| Crystal | Functional | Remark | d(N_ads–Co_surf), shortest [Å] | d(Si_ads–Co_surf), shortest [Å] | d(H_ads–Co_surf), shortest [Å] | Maximum C–N bond distance in the adsorbate [Å] | Adsorbate C–C bond length [Å] | r(C–Si) within the adsorbate [Å] |
|---|---|---|---|---|---|---|---|---|
| adsorbed SiHC(CH₃)(NCH₃)₂ on Co(0001) | rev-vdW-DF2 | some starts fell apart, so it may be short-lived | 1.97 | 2.25 | 1.67 | 1.51 | 1.53 | 2.09 |